Relaxed structures from a DFT study of Pd on Mg's site in MgZnO2 (Pmc21)

They can include metastable forms and reference structures, such as a clean host or a free molecule. Learned potentials proposed many of the starting structures, and made any amorphous part.

A periodic cell (Mg39O80PdZn40, charge +1, atomic moments summing to 2.8 μB), relaxed in r2SCAN:
160
Lattice="13.0582 0 0 6.5291 5.614 -10.3053 6.5291 11.228 5.1527" pbc="T T T"
Mg 6.529 4.632 -7.671
Mg 9.798 4.651 -7.721
Mg 13.058 4.656 -7.731
Mg 16.319 4.65 -7.723
Zn 8.177 7.493 -7.66
Zn 11.431 7.49 -7.725
Zn 14.68 7.488 -7.723
Zn 17.937 7.493 -7.657
Mg 9.798 10.279 -7.723
Mg 13.057 10.273 -7.729
Mg 16.315 10.278 -7.724
Mg 19.586 10.285 -7.717
O 6.529 6.526 -7.147
O 9.798 6.526 -7.124
O 13.055 6.527 -7.128
O 16.316 6.525 -7.125
O 11.425 9.368 -7.14
O 14.689 9.367 -7.14
O 17.953 9.374 -7.141
O 21.218 9.374 -7.141
O 13.054 12.146 -7.121
O 16.316 12.148 -7.122
O 22.85 12.148 -7.121
O 19.583 12.153 -7.125
Zn 11.431 3.752 -5.164
Zn 14.689 3.751 -5.165
Mg 13.056 6.571 -5.155
Mg 13.057 12.173 -5.15
Mg 19.586 12.186 -5.152
Zn 14.747 14.925 -5.169
Zn 24.429 14.925 -5.174
Zn 21.211 14.968 -5.151
Zn 4.885 3.736 -5.142
Zn 8.171 3.737 -5.142
Mg 6.528 6.562 -5.15
Mg 9.8 6.565 -5.146
Mg 16.313 6.565 -5.146
Zn 8.158 9.359 -5.141
Zn 11.424 9.355 -5.147
Zn 14.684 9.355 -5.147
Zn 17.949 9.359 -5.141
Mg 16.327 12.171 -5.149
Mg 22.845 12.173 -5.149
Zn 17.961 14.967 -5.15
O 6.528 4.688 -4.563
O 13.059 4.695 -4.554
O 8.159 7.468 -4.58
O 11.426 7.472 -4.565
O 14.687 7.473 -4.565
O 17.954 7.468 -4.58
O 9.79 10.304 -4.55
O 19.584 10.31 -4.557
O 11.424 13.077 -4.558
O 14.692 13.076 -4.557
O 17.953 13.089 -4.565
O 21.22 13.09 -4.565
O 19.587 15.927 -4.55
O 9.799 4.692 -4.549
O 16.317 4.693 -4.548
O 13.055 10.307 -4.547
O 16.319 10.304 -4.55
O 13.057 15.811 -4.522
O 16.317 15.927 -4.544
O 22.858 15.925 -4.546
Zn 4.906 1.869 -2.578
Zn 8.157 1.869 -2.577
Zn 11.383 1.894 -2.608
Zn 14.734 1.894 -2.61
Mg 6.529 4.651 -2.585
Mg 9.79 4.662 -2.58
Mg 13.058 4.666 -2.588
Mg 16.326 4.663 -2.579
Zn 8.158 7.479 -2.584
Zn 11.424 7.486 -2.577
Zn 14.683 7.485 -2.577
Zn 17.953 7.479 -2.585
Mg 9.796 10.264 -2.579
Mg 13.058 10.265 -2.575
Mg 16.32 10.264 -2.578
Mg 19.587 10.267 -2.585
Zn 11.43 13.082 -2.563
Zn 14.696 13.083 -2.563
Zn 17.96 13.09 -2.575
Zn 21.224 13.09 -2.576
O 4.894 3.749 -1.991
O 8.164 3.749 -1.991
O 11.43 3.751 -1.985
O 14.687 3.751 -1.985
O 6.527 6.524 -1.986
O 9.791 6.53 -1.977
O 13.054 6.527 -1.969
O 16.32 6.531 -1.977
O 8.16 9.36 -2
O 11.426 9.364 -1.986
O 14.69 9.363 -1.985
O 17.956 9.36 -2
O 9.795 12.137 -1.977
O 13.062 12.138 -1.968
O 16.329 12.137 -1.977
O 19.591 12.139 -1.983
O 11.417 14.97 -1.984
O 14.699 14.97 -1.984
O 17.958 14.975 -1.995
O 21.217 14.975 -1.995
Mg 3.306 0.939 -0.013
Mg 9.754 0.939 -0.011
Pd 13.059 0.942 0.036
Mg 6.53 0.957 0.002
Zn 4.908 3.75 -0.002
Zn 8.156 3.75 -0.002
Zn 11.421 3.821 -0.012
Zn 14.704 3.82 -0.012
Mg 6.53 6.574 -0.011
Mg 9.789 6.585 -0.004
Mg 13.058 6.588 0.002
Mg 16.327 6.585 -0.005
Zn 8.169 9.36 -0.015
Zn 11.432 9.359 0.003
Zn 14.694 9.359 0.003
Zn 17.958 9.361 -0.015
Mg 9.798 12.178 -0.01
Mg 13.061 12.179 0.004
Mg 16.324 12.179 -0.01
Mg 19.589 12.182 -0.018
O 1.707 1.926 0.624
O 4.902 1.867 0.589
O 8.158 1.867 0.591
O 11.353 1.926 0.625
O 3.276 4.708 0.605
O 6.531 4.703 0.602
O 9.787 4.707 0.605
O 13.061 4.703 0.609
O 8.157 7.482 0.585
O 11.423 7.477 0.592
O 14.694 7.477 0.592
O 17.96 7.482 0.584
O 9.794 10.31 0.598
O 13.062 10.308 0.608
O 16.33 10.311 0.597
O 19.591 10.313 0.592
O 11.425 13.082 0.589
O 14.697 13.083 0.59
O 17.96 13.09 0.578
O 21.22 13.09 0.576
Mg 6.53 10.231 2.547
Zn 4.892 7.47 2.569
Zn 8.155 7.471 2.57
Zn 11.418 7.487 2.582
Zn 14.688 7.487 2.582
Mg 9.795 10.268 2.563
Mg 13.058 10.27 2.58
Mg 16.321 10.268 2.563
O 19.588 12.149 3.102
O 8.161 9.366 3.165
O 11.421 9.371 3.168
O 14.694 9.372 3.167
O 17.955 9.366 3.161
O 9.788 12.142 3.179
O 13.06 12.144 3.183
O 16.331 12.141 3.181

A periodic cell (Mg15O32PdZn16, charge +2, atomic moments summing to 1.9 μB), relaxed in r2SCAN with forces of up to 0.11 eV/Å left:
64
Lattice="-6.5291 5.614 5.1527 -6.5291 5.614 -5.1527 -6.5291 -5.614 5.1527" pbc="T T T"
Mg -6.549 4.58 -2.551
O -8.188 3.755 -1.982
O -4.894 3.763 -1.997
O -9.785 6.553 -1.958
Mg -9.724 0.97 -0.054
Zn -11.427 3.913 -0.07
Zn -11.363 9.315 -0.056
Mg -6.517 0.993 -0.013
Mg -3.286 0.963 -0.039
Zn -8.155 3.77 0.007
Zn -4.898 3.759 -0.002
Mg -9.771 6.602 0.017
Pd -12.92 0.892 0.24
O -8.15 1.896 0.582
O -4.88 1.887 0.584
O -11.347 2.026 0.556
O -13.059 4.729 0.608
O -9.791 4.724 0.589
O -6.523 4.756 0.588
O -11.417 7.494 0.593
O -13.152 10.193 0.55
Mg -9.796 -0.94 2.574
Mg -6.536 -0.912 2.551
Mg -3.267 -0.928 2.57
Zn -14.742 1.917 2.611
Zn -11.341 1.947 2.636
Zn -8.14 1.875 2.561
Zn -4.899 1.87 2.567
Mg -13.065 4.692 2.587
Mg -9.799 4.692 2.554
Mg -6.525 4.65 2.568
Zn -14.688 7.488 2.578
Zn -11.413 7.49 2.583
O -13.029 0.915 2.949
O -8.15 -1.848 3.148
O -4.911 -1.841 3.129
O -8.173 3.773 3.128
O -4.895 3.764 3.147
O -16.334 6.54 3.148
O -9.785 0.937 3.176
O -6.524 0.943 3.187
O -14.692 3.769 3.177
O -11.426 3.793 3.176
O -13.051 6.563 3.17
O -9.754 6.558 3.156
Mg -13.048 0.975 5.036
Zn -8.141 -1.788 5.116
Zn -8.323 3.681 5.073
Mg -9.801 0.951 5.158
Mg -6.533 0.994 5.155
Zn -14.697 3.777 5.168
Zn -11.461 3.79 5.172
O -9.782 -0.924 5.738
O -14.639 1.876 5.747
O -11.45 1.876 5.718
O -8.178 1.875 5.741
O -16.363 4.736 5.748
O -13.081 4.737 5.742
O -8.18 -3.69 5.751
O -9.809 4.729 5.751
Mg -9.792 -0.947 7.707
Zn -14.676 1.905 7.731
Zn -11.381 1.914 7.693
O -13 0.922 8.529

A periodic cell (Mg15O32PdZn16, charge +2, atomic moments summing to 1.9 μB), relaxed in r2SCAN with forces of up to 0.10 eV/Å left:
64
Lattice="-6.5291 5.614 5.1527 -6.5291 5.614 -5.1527 -6.5291 -5.614 5.1527" pbc="T T T"
Mg -9.79 4.639 -2.567
Mg -6.525 4.556 -2.563
O -8.165 3.728 -1.971
O -4.886 3.729 -1.971
O -9.808 6.505 -1.942
Mg -9.702 0.889 -0.045
Mg -6.524 0.945 0.003
Mg -3.345 0.89 -0.047
Zn -8.137 3.728 0.02
Zn -4.913 3.729 0.02
Zn -11.404 3.809 -0.044
Mg -13.053 6.541 0.017
Mg -9.785 6.54 0.034
Zn -11.337 9.28 -0.03
Pd -13.048 0.985 0.263
O -11.305 1.886 0.579
O -8.149 1.851 0.601
O -4.898 1.851 0.599
O -13.054 4.641 0.61
O -9.783 4.662 0.602
O -6.525 4.731 0.629
O -11.42 7.448 0.606
O -13.055 10.17 0.58
Mg -9.785 -0.981 2.589
Mg -6.525 -0.96 2.565
Zn -8.136 1.842 2.586
Zn -4.913 1.845 2.584
Zn -14.782 1.875 2.639
Zn -11.323 1.877 2.637
Mg -13.053 4.639 2.591
Mg -9.791 4.628 2.565
Mg -6.524 4.629 2.615
Zn -14.678 7.46 2.593
Zn -11.428 7.462 2.591
O -13.051 0.896 2.942
O -8.144 -1.892 3.155
O -4.901 -1.888 3.152
O -9.77 0.887 3.209
O -6.524 0.893 3.202
O -14.687 3.726 3.175
O -11.42 3.725 3.177
O -8.16 3.736 3.165
O -4.888 3.737 3.165
O -16.332 6.504 3.156
O -13.052 6.509 3.185
O -9.776 6.502 3.154
Mg -13.052 0.934 5.04
Zn -8.174 -1.816 5.114
Zn -8.243 3.664 5.123
Mg -9.791 0.923 5.186
Zn -14.665 3.723 5.17
Zn -11.444 3.722 5.171
O -8.27 -3.735 5.738
O -14.648 1.823 5.748
O -11.456 1.821 5.746
O -9.793 -0.954 5.755
O -8.157 1.832 5.76
O -16.311 4.666 5.766
O -13.054 4.685 5.751
O -9.796 4.666 5.763
Mg -9.787 -0.983 7.718
Zn -14.717 1.871 7.721
Zn -11.389 1.873 7.72
O -13.052 0.94 8.576

A periodic cell (Mg15O32PdZn16, charge +2, atomic moments summing to 1.9 μB), relaxed in r2SCAN with forces of up to 0.12 eV/Å left:
64
Lattice="-6.5291 5.614 5.1527 -6.5291 5.614 -5.1527 -6.5291 -5.614 5.1527" pbc="T T T"
Mg -6.556 4.62 -2.526
O -8.19 3.761 -1.98
O -4.903 3.771 -1.999
O -9.785 6.561 -1.957
Zn -11.427 3.922 -0.053
Mg -9.724 0.978 -0.037
Mg -6.516 0.996 -0.001
Mg -3.283 0.967 -0.02
Zn -8.163 3.776 0.007
Zn -4.9 3.762 -0.006
Mg -13.066 6.61 0.008
Mg -9.776 6.609 0.018
Zn -11.371 9.32 -0.041
Pd -12.919 0.895 0.169
O -8.149 1.905 0.594
O -4.879 1.895 0.594
O -11.362 2.026 0.562
O -13.064 4.733 0.617
O -9.791 4.733 0.601
O -6.526 4.748 0.59
O -11.423 7.497 0.6
O -13.153 10.21 0.566
Mg -9.799 -0.937 2.583
Mg -6.537 -0.915 2.565
Mg -3.272 -0.922 2.577
Zn -14.721 1.916 2.637
Zn -11.38 1.938 2.64
Zn -8.15 1.877 2.574
Zn -4.901 1.873 2.577
Mg -6.531 4.635 2.559
Mg -13.067 4.7 2.597
Mg -9.8 4.695 2.569
Zn -14.685 7.493 2.583
Zn -11.413 7.495 2.59
O -4.91 -1.839 3.148
O -13.039 0.93 3.054
O -8.175 3.774 3.146
O -8.154 -1.847 3.167
O -9.8 0.944 3.173
O -6.529 0.945 3.193
O -14.697 3.779 3.179
O -11.43 3.792 3.176
O -4.901 3.768 3.16
O -16.331 6.546 3.166
O -13.05 6.57 3.182
O -9.756 6.563 3.175
Zn -8.145 -1.793 5.135
Mg -13.052 0.984 5.082
Zn -8.32 3.685 5.091
Mg -9.806 0.954 5.157
Zn -14.705 3.79 5.169
Zn -11.464 3.795 5.171
O -9.788 -0.921 5.746
O -11.442 1.887 5.729
O -8.183 1.874 5.746
O -8.156 -3.702 5.772
O -14.654 1.891 5.754
O -16.368 4.743 5.759
O -13.085 4.739 5.755
O -9.813 4.73 5.759
Mg -9.799 -0.941 7.717
Zn -14.688 1.91 7.727
Zn -11.369 1.921 7.694
O -13.003 0.921 8.452

A periodic cell (Mg15O32PdZn16, charge -2), relaxed in r2SCAN with forces of up to 0.18 eV/Å left:
64
Lattice="-6.5291 5.614 5.1527 -6.5291 5.614 -5.1527 -6.5291 -5.614 5.1527" pbc="T T T"
Mg -6.546 4.733 -2.521
O -8.191 3.781 -1.994
O -4.91 3.78 -1.98
O -9.794 6.543 -1.909
Mg -3.191 0.98 -0.059
Mg -9.825 0.971 -0.013
Mg -6.517 0.97 -0.021
Zn -11.481 3.727 0
Zn -8.212 3.721 -0.016
Zn -4.856 3.73 -0.004
Mg -9.807 6.58 0.042
Zn -11.459 9.402 -0.015
O -8.156 1.836 0.568
O -4.872 1.838 0.565
O -6.54 4.565 0.555
O -9.8 4.71 0.595
O -13.074 4.766 0.587
O -11.44 7.487 0.555
O -11.295 1.959 0.679
O -13.047 10.148 0.72
Mg -9.861 -0.89 2.54
Zn -8.204 1.852 2.547
Zn -4.849 1.85 2.548
Mg -6.532 4.56 2.537
Zn -14.697 7.537 2.525
Zn -11.498 7.541 2.529
Mg -6.541 -0.921 2.569
Mg -3.258 -0.895 2.558
Zn -11.519 1.871 2.585
Mg -13.08 4.704 2.553
Mg -9.824 4.663 2.555
Zn -14.64 1.892 2.756
O -4.887 -1.785 3.15
O -8.223 -1.716 3.111
O -6.526 0.959 3.145
O -8.197 3.733 3.134
O -4.874 3.727 3.141
O -9.928 6.539 3.114
O -9.825 0.948 3.174
O -14.691 3.826 3.213
O -11.467 3.793 3.151
O -16.294 6.56 3.17
O -13.097 6.57 3.166
O -13.055 0.933 3.401
Pd -6.98 -4.365 4.541
Zn -8.123 -1.895 5.107
Mg -9.782 0.977 5.124
Mg -6.542 1.007 5.113
Zn -11.416 3.787 5.122
Zn -8.135 3.844 5.137
Zn -14.695 3.786 5.188
Mg -13.034 0.94 5.458
O -9.789 -0.885 5.748
O -11.346 1.942 5.7
O -8.17 1.894 5.701
O -16.343 4.72 5.733
O -9.801 4.739 5.746
O -14.74 1.916 5.767
O -13.048 4.726 5.758
O -8.333 -3.615 6.01
Mg -9.795 -0.931 7.716
O -12.91 0.844 7.673
Zn -11.35 1.959 7.724
Zn -14.771 1.933 7.767

A periodic cell (Mg39O80PdZn40, charge -1, atomic moments summing to 1 μB), relaxed in r2SCAN:
160
Lattice="13.0582 0 0 6.5291 5.614 -10.3053 6.5291 11.228 5.1527" pbc="T T T"
Mg 6.525 4.713 -7.75
Mg 9.788 4.666 -7.727
Mg 13.058 4.663 -7.73
Mg 16.329 4.67 -7.72
Zn 8.139 7.477 -7.735
Zn 11.41 7.466 -7.725
Zn 14.707 7.466 -7.729
Mg 9.777 10.252 -7.717
Mg 13.057 10.251 -7.722
Mg 16.338 10.256 -7.704
Mg 19.59 10.269 -7.702
Zn 17.974 7.486 -7.583
O 9.798 6.521 -7.089
O 13.059 6.531 -7.119
O 16.305 6.518 -7.056
O 11.421 9.356 -7.136
O 14.695 9.356 -7.134
O 17.967 9.399 -7.054
O 21.208 9.375 -7.085
O 13.062 12.128 -7.13
O 16.338 12.133 -7.103
O 19.591 12.144 -7.09
O 22.838 12.128 -7.106
O 6.542 6.536 -7.035
Zn 11.43 3.76 -5.16
Zn 14.71 3.77 -5.162
Mg 13.057 12.192 -5.155
Zn 14.669 15.003 -5.158
Zn 24.477 14.993 -5.174
Zn 4.91 3.761 -5.141
Zn 8.166 3.761 -5.149
Mg 6.541 6.568 -5.083
Mg 9.796 6.571 -5.132
Mg 13.057 6.572 -5.15
Mg 16.32 6.576 -5.102
Zn 8.149 9.358 -5.112
Zn 11.421 9.36 -5.148
Zn 14.687 9.36 -5.146
Zn 17.97 9.386 -5.079
Mg 16.326 12.188 -5.127
Mg 19.59 12.178 -5.116
Mg 22.844 12.179 -5.131
Zn 17.95 14.961 -5.129
Zn 21.217 14.958 -5.127
O 11.42 13.087 -4.577
O 14.691 13.094 -4.57
O 6.54 4.692 -4.5
O 9.797 4.701 -4.522
O 13.064 4.702 -4.54
O 16.34 4.707 -4.515
O 8.175 7.476 -4.518
O 11.431 7.481 -4.55
O 14.679 7.483 -4.542
O 17.957 7.485 -4.532
O 9.799 10.306 -4.536
O 13.055 10.316 -4.547
O 16.307 10.316 -4.526
O 19.599 10.327 -4.464
O 17.962 13.081 -4.524
O 21.216 13.08 -4.523
O 13.039 15.856 -4.539
O 16.326 15.912 -4.546
O 19.585 15.917 -4.548
O 22.836 15.914 -4.539
Zn 11.396 1.85 -2.6
Zn 4.913 1.872 -2.564
Zn 8.151 1.878 -2.577
Zn 14.796 1.914 -2.605
Mg 9.804 4.648 -2.552
Mg 13.061 4.645 -2.564
Zn 11.429 7.486 -2.567
Zn 14.677 7.491 -2.561
Mg 9.805 10.277 -2.573
Mg 13.056 10.286 -2.577
Mg 16.311 10.283 -2.563
Zn 11.438 13.127 -2.592
Zn 14.688 13.124 -2.583
Mg 6.534 4.653 -2.534
Mg 16.335 4.669 -2.548
Zn 8.178 7.477 -2.538
Zn 17.957 7.488 -2.546
Mg 19.595 10.294 -2.485
Zn 17.984 13.087 -2.518
Zn 21.206 13.089 -2.516
O 11.433 3.731 -1.963
O 4.9 3.751 -1.96
O 8.169 3.752 -1.961
O 14.703 3.772 -1.979
O 13.054 6.525 -1.958
O 16.315 6.546 -1.96
O 8.187 9.362 -1.977
O 11.434 9.368 -1.977
O 14.679 9.374 -1.977
O 17.938 9.371 -1.984
O 9.82 12.147 -1.985
O 13.06 12.155 -1.975
O 16.311 12.154 -1.974
O 11.435 14.999 -1.974
O 14.679 15.001 -1.982
O 17.954 14.99 -1.992
O 21.221 14.994 -1.995
O 6.533 6.532 -1.95
O 9.811 6.522 -1.949
O 19.594 12.154 -1.856
Pd 12.682 1.018 -0.447
Mg 6.535 0.945 0.003
Mg 9.815 0.941 -0.003
Mg 3.255 0.95 0.011
Zn 4.879 3.729 0.038
Zn 8.181 3.726 0.033
Zn 11.45 3.727 0.042
Zn 14.677 3.72 0.028
Mg 6.533 6.552 0.024
Mg 9.81 6.555 0.02
Mg 13.059 6.571 0.013
Mg 16.315 6.566 0.012
Zn 8.196 9.336 0.006
Zn 17.93 9.334 0.001
Zn 11.437 9.357 0.013
Zn 14.685 9.359 0.012
Mg 9.835 12.186 -0.018
Mg 13.066 12.189 -0.004
Mg 16.311 12.189 -0.006
Mg 19.614 12.178 0.191
O 19.59 10.219 0.535
O 21.305 13.132 0.534
O 4.917 1.843 0.596
O 8.163 1.84 0.592
O 3.27 4.718 0.619
O 6.533 4.678 0.613
O 9.799 4.7 0.629
O 13.056 4.718 0.632
O 8.176 7.452 0.596
O 11.432 7.479 0.606
O 14.688 7.481 0.601
O 17.951 7.453 0.59
O 9.81 10.316 0.611
O 13.061 10.319 0.615
O 16.315 10.314 0.605
O 11.451 13.1 0.596
O 14.686 13.102 0.586
O 17.916 13.116 0.562
O 1.765 1.937 0.664
O 11.255 1.954 0.812
Mg 6.533 10.179 2.515
Zn 4.884 7.443 2.58
Zn 8.178 7.455 2.588
Zn 11.435 7.477 2.599
Zn 14.689 7.475 2.594
Mg 9.796 10.271 2.589
Mg 13.058 10.268 2.59
Mg 16.319 10.263 2.581
O 19.686 12.101 2.61
O 17.942 9.329 3.132
O 8.174 9.337 3.152
O 11.429 9.358 3.179
O 14.688 9.357 3.179
O 9.831 12.137 3.187
O 13.066 12.139 3.184
O 16.288 12.136 3.165

A periodic cell (Mg39O80PdZn40, charge -1, atomic moments summing to 1 μB), relaxed in r2SCAN:
160
Lattice="13.0582 0 0 6.5291 5.614 -10.3053 6.5291 11.228 5.1527" pbc="T T T"
Mg 6.529 4.671 -7.73
Mg 9.781 4.663 -7.717
Mg 13.061 4.664 -7.726
Mg 16.336 4.66 -7.718
Zn 8.126 7.473 -7.652
Zn 11.414 7.471 -7.713
Zn 14.71 7.471 -7.72
Zn 18.002 7.472 -7.686
Mg 9.769 10.251 -7.708
Mg 13.059 10.255 -7.714
Mg 16.346 10.254 -7.706
Mg 19.588 10.278 -7.705
O 9.797 6.526 -7.088
O 13.063 6.537 -7.12
O 16.331 6.528 -7.101
O 11.418 9.361 -7.134
O 14.698 9.359 -7.135
O 17.974 9.371 -7.083
O 21.2 9.377 -7.072
O 13.059 12.128 -7.123
O 16.349 12.128 -7.102
O 19.589 12.148 -7.081
O 22.827 12.124 -7.101
O 6.53 6.511 -7.034
Zn 11.413 3.78 -5.161
Zn 14.704 3.772 -5.158
Mg 13.06 6.579 -5.15
Zn 4.897 3.741 -5.121
Zn 8.157 3.742 -5.12
Mg 6.528 6.549 -5.08
Mg 9.79 6.579 -5.127
Mg 16.33 6.581 -5.138
Zn 8.135 9.364 -5.093
Zn 11.419 9.363 -5.144
Zn 14.69 9.362 -5.145
Zn 17.977 9.358 -5.102
Mg 13.059 12.188 -5.146
Mg 16.345 12.171 -5.124
Mg 19.587 12.182 -5.106
Mg 22.832 12.169 -5.124
Zn 14.676 14.972 -5.146
Zn 17.954 14.964 -5.118
Zn 21.227 14.962 -5.117
Zn 24.499 14.965 -5.14
O 11.43 7.481 -4.551
O 14.69 7.48 -4.554
O 11.407 13.047 -4.562
O 14.711 13.052 -4.567
O 6.527 4.678 -4.485
O 9.78 4.716 -4.522
O 13.059 4.711 -4.549
O 16.335 4.718 -4.527
O 8.16 7.474 -4.524
O 17.956 7.473 -4.523
O 9.79 10.296 -4.529
O 13.056 10.307 -4.543
O 16.323 10.295 -4.537
O 19.583 10.328 -4.459
O 17.964 13.085 -4.511
O 21.212 13.083 -4.512
O 13.058 15.732 -4.484
O 16.326 15.915 -4.535
O 19.591 15.922 -4.542
O 22.852 15.913 -4.535
Zn 11.358 1.927 -2.611
Zn 14.731 1.917 -2.601
Mg 9.777 4.68 -2.558
Mg 13.057 4.669 -2.575
Mg 16.339 4.681 -2.562
Zn 11.426 7.496 -2.565
Zn 14.687 7.494 -2.568
Mg 9.801 10.279 -2.564
Mg 13.058 10.288 -2.57
Mg 16.314 10.278 -2.571
Zn 11.433 13.118 -2.583
Zn 14.686 13.122 -2.588
Zn 4.895 1.866 -2.543
Zn 8.158 1.866 -2.545
Mg 6.529 4.648 -2.521
Zn 8.162 7.486 -2.539
Zn 17.954 7.485 -2.539
Mg 19.585 10.301 -2.473
Zn 17.979 13.093 -2.501
Zn 21.198 13.088 -2.503
O 8.167 3.75 -1.954
O 4.891 3.75 -1.954
O 11.411 3.792 -1.992
O 14.706 3.794 -1.996
O 13.056 6.543 -1.961
O 8.18 9.366 -1.976
O 11.433 9.376 -1.972
O 14.683 9.374 -1.974
O 17.934 9.366 -1.976
O 9.808 12.146 -1.968
O 16.308 12.146 -1.976
O 13.06 12.155 -1.961
O 17.954 15.003 -1.993
O 21.223 14.997 -1.99
O 6.529 6.529 -1.941
O 9.801 6.545 -1.945
O 16.314 6.545 -1.947
O 11.424 14.982 -1.946
O 14.693 14.984 -1.945
O 19.587 12.158 -1.836
Pd 13.135 1.251 -0.504
Mg 3.23 0.949 0.034
Mg 9.844 0.946 0.028
Mg 6.534 0.951 0.022
Zn 4.874 3.73 0.041
Zn 8.185 3.729 0.039
Zn 11.458 3.739 0.005
Zn 14.651 3.741 0.001
Mg 6.531 6.552 0.035
Mg 9.81 6.557 0.026
Mg 13.059 6.588 0.01
Mg 16.308 6.555 0.024
Zn 8.195 9.33 0.01
Zn 17.922 9.327 0.008
Zn 11.432 9.364 0.019
Zn 14.688 9.363 0.017
Mg 9.816 12.185 -0.003
Mg 13.057 12.186 0.012
Mg 16.294 12.185 -0.011
Mg 19.58 12.176 0.227
O 19.587 10.202 0.539
O 17.879 13.141 0.542
O 4.895 1.843 0.604
O 8.177 1.842 0.599
O 3.25 4.695 0.626
O 6.53 4.671 0.618
O 9.807 4.696 0.627
O 13.057 4.739 0.633
O 8.175 7.445 0.607
O 17.944 7.443 0.605
O 11.43 7.485 0.61
O 14.689 7.485 0.609
O 9.803 10.316 0.623
O 13.06 10.315 0.626
O 16.316 10.316 0.62
O 11.435 13.085 0.621
O 14.677 13.086 0.619
O 21.284 13.134 0.556
O 1.713 1.941 0.73
O 11.383 1.925 0.687
Mg 6.523 10.163 2.525
O 19.558 12.095 2.532
Zn 4.877 7.445 2.599
Zn 8.182 7.451 2.6
Zn 11.437 7.487 2.602
Zn 14.685 7.486 2.602
Mg 9.79 10.276 2.602
Mg 13.058 10.273 2.601
Mg 16.325 10.274 2.599
O 8.175 9.335 3.154
O 17.936 9.328 3.158
O 11.426 9.368 3.188
O 14.689 9.366 3.188
O 13.056 12.143 3.204
O 16.321 12.147 3.204
O 9.787 12.15 3.207

A periodic cell (Mg15O32PdZn16, charge -1, atomic moments summing to 0.9 μB), relaxed in r2SCAN with forces of up to 0.22 eV/Å left:
64
Lattice="-6.5291 5.614 5.1527 -6.5291 5.614 -5.1527 -6.5291 -5.614 5.1527" pbc="T T T"
Mg -6.468 4.597 -2.605
O -8.127 3.723 -2.023
O -4.837 3.702 -2.004
O -9.744 6.493 -2.02
Mg -6.517 0.918 -0.071
Mg -3.257 0.909 -0.06
Mg -9.726 6.506 -0.05
Zn -11.249 9.241 -0.104
Mg -9.792 0.922 -0.049
Zn -11.423 3.696 -0.034
Zn -8.134 3.695 -0.029
Zn -4.848 3.707 -0.022
O -8.133 1.809 0.531
O -4.9 1.813 0.526
O -11.344 7.383 0.539
O -11.304 1.899 0.587
O -6.5 4.632 0.576
O -13.019 4.732 0.554
O -9.75 4.658 0.552
O -12.895 9.895 0.61
Mg -9.772 -0.973 2.525
Mg -6.489 -0.971 2.524
Mg -3.232 -0.994 2.542
Zn -11.438 1.83 2.499
Zn -8.152 1.809 2.514
Zn -4.845 1.811 2.504
Zn -14.639 1.851 2.519
Mg -13.024 4.64 2.518
Mg -9.77 4.609 2.517
Zn -14.677 7.464 2.513
Zn -11.396 7.451 2.518
Mg -6.497 4.598 2.562
O -8.13 -1.862 3.086
O -4.871 -1.874 3.126
O -9.783 0.888 3.142
O -6.494 0.901 3.13
O -14.648 3.742 3.132
O -11.409 3.726 3.132
O -8.147 3.686 3.102
O -4.828 3.697 3.077
O -16.293 6.508 3.133
O -13.04 6.513 3.115
O -9.784 6.482 3.123
O -13.043 0.863 3.184
Zn -8.133 -1.734 5.058
Mg -9.803 0.974 5.104
Mg -6.495 0.982 5.101
Zn -14.636 3.708 5.116
Zn -11.422 3.699 5.113
Zn -8.152 3.742 5.094
Mg -13.033 0.903 5.166
Pd -7.024 -5.001 5.306
O -8.406 -3.49 5.738
O -9.8 -0.873 5.706
O -14.662 1.837 5.709
O -11.423 1.844 5.736
O -8.158 1.832 5.684
O -9.809 4.647 5.73
O -16.257 4.666 5.712
O -13.027 4.679 5.713
Mg -9.746 -0.97 7.661
Zn -14.67 1.839 7.728
Zn -11.435 1.836 7.761
O -13.056 0.861 8.193
